DFT results

ZnInGaO4 (space group R3m), Ce on Ga's site
functional: HSE06
remark: not checked against measurements
emission FWHM at room temperature for hole capture in charge state 0: 0.68 eV

cubic yttrium oxide, interstitial potassium atom
functional: HSE06
remark: the carriers may be the host's own; a lower state may be missing; this method missed its lab check on levels
emission FWHM at room temperature for hole capture in charge state 0: 0.68 eV

rhombohedral bismuth telluride (space group R-3m, rhombohedral), interstitial chromium atom
functional: HSE06
remark: a lower state may be missing; this method missed its lab check on levels
emission FWHM at room temperature for hole capture in charge state +1: 0.22 eV

MgAl2O4 spinel (space group Fd-3m), Fe on Al's site
functional: DD-RSH-CAM
remark: this method missed its lab check on levels
emission FWHM at room temperature for hole capture in charge state -1: 0.80 eV

zinc telluride (ZnTe), hydrogen dopant on a tellurium site
functional: DD-RSH-CAM
remark: this method missed its lab check on levels
emission FWHM at room temperature for hole capture in charge state -2: 0.41 eV

β-silicon carbide, barium dopant on a silicon site
functional: HSE06
emission FWHM at room temperature for electron capture in charge state +2: 0.44 eV

aluminum nitride (AlN), interstitial iron atom
functional: DD-RSH-CAM
remark: a lower state may be missing; this method missed its lab check on levels
emission FWHM at room temperature for electron capture in charge state +2: 0.64 eV

rutile magnesium fluoride, interstitial zinc atom
functional: DD-RSH-CAM
remark: a lower state may be missing; the guest may have taken a host atom's site; this method missed its lab check on levels
emission FWHM at room temperature for hole capture in charge state +1: 1.09 eV

rhombohedral lanthanum aluminate, carbon dopant on an aluminum site
functional: HSE06
remark: a charge may not be stable; this method missed its lab check on levels
emission FWHM at room temperature for hole capture in charge state 0: 1.06 eV

zinc-blende GeSi (space group F-43m), Co on Ge's site
functional: HSE06
remark: this method missed its lab check on levels
emission FWHM at room temperature for hole capture in charge state -1: 0.22 eV

B4C (space group Cm), interstitial Cr
functional: HSE06
remark: a lower state may be missing; this method missed its lab check on levels
emission FWHM at room temperature for electron capture in charge state +2: 0.33 eV

hafnium silicate (HfSiO4) (space group I4_1/amd, tetragonal), aluminum dopant on a silicon site
functional: HSE06
remark: not checked against measurements
emission FWHM at room temperature for electron capture in charge state 0: 0.74 eV